DFT results

Within LDA, an antimony dopant on a tin site in SnGe₅Si₂ (space group Pmm2, No. 25) (1 out of 4) is found to have a calculated ε(lowest unoccupied) − ε(highest occupied) of 0.000 eV.